1. melt-quenched amorphous InGaZnO4 (quench rate 270 K/ps), In atom (bonded to 6 O at 2.09 to 2.35 Å), sample 6, generated by quenching, no defect introduced: r2SCAN (remark: such values missed their lab check, which had only other elements; a learned potential made the glass) C_Q(¹¹⁵In) 214 MHz, quadrupolar asymmetry parameter η_Q 0.42